formula; measured; theory; remark; net magnetic moment μ [μB/atom]
epsilon-diiron nitride; Fe2N (ζ, Pbcn): saturation moment per atom 0.033 μB; DFT-r2SCAN; the magnetic order is undecided; 0.63